CeSr2O4 (Pbam, no. 55), (100) facet, film thickness 9.1 Å / SevenNet-0 (machine-learned potential) / surface energy σ 0.98 J m-2
HfGeO4 (P4/nbm, no. 125), (100) facet, film thickness 12.7 Å / LDA (remark: doubtful: it includes the strain energy of another functional's geometry) / surface energy σ 1.45 J m-2
Sr2Zn2GeSn (P-6m2, no. 187), (11-20) facet, film thickness 8.9 Å / MS-PBEl (remark: doubtful: it includes the strain energy of another functional's geometry) / surface energy σ 0.78 J m-2
Ru5Pt (P-6m2), (11-20) surface, 8.1 Å film / HSE06 (remark: doubtful: it includes the strain energy of another functional's geometry) / surface energy σ 3.41 J m-2
BiInO3 (Pna21), (100) surface, 11.9 Å film / PBEsol / surface energy σ 0.85 J m-2
La4SbSe2S (Imma, no. 74), (110) facet, film thickness 6.1 Å / HSE06 (remark: doubtful: it includes the strain energy of another functional's geometry) / surface energy σ 0.49 J m-2
Y2PTe (P63/mmc, no. 194), (11-20) facet, film thickness 10.1 Å / LDA (remark: doubtful: it includes the strain energy of another functional's geometry) / surface energy σ 1.30 J m-2
ZrTi3V2C6 (C2/m), (110) surface, 8.7 Å film / GAM (remark: doubtful: it includes the strain energy of another functional's geometry) / surface energy σ 2.00 J m-2
Rh5W (P-62m, no. 189), (10-10) facet, film thickness 8.1 Å / HSE06 (remark: doubtful: it includes the strain energy of another functional's geometry) / surface energy σ 2.75 J m-2
CuBaPS4 (I-4, no. 82), (100) facet, film thickness 16.9 Å / PET-OMat-S (machine-learned potential) / surface energy σ 0.12 J m-2
LaPtInGa2 (P4/nmm), (100) surface, 8.8 Å film / HISS+SOC (remark: doubtful: it includes the strain energy of another functional's geometry) / surface energy σ 1.15 J m-2
Cu2GeS3 (Cmc21, no. 36), (110) facet, film thickness 11.1 Å / HSE06 / surface energy σ 0.36 J m-2
Ni3Ca2O8 (C2/m, no. 12), (110) facet, film thickness 5.0 Å / BEEF-vdW (remark: doubtful: it includes the strain energy of another functional's geometry) / surface energy σ 0.97 J m-2
Ga3PdIr2 (P4/mmm, no. 123), (101) facet, film thickness 8.4 Å / MACE-MPA-0 (machine-learned potential) / surface energy σ 1.50 J m-2
Sc4AsS3 (I4/mmm, no. 139), (100) facet, film thickness 5.2 Å / r2SCAN+D3(BJ)-ATM / surface energy σ 0.76 J m-2
SrB2C2 (P4/mbm), (100) surface, 13.5 Å film / r2SCAN / surface energy σ 1.88 J m-2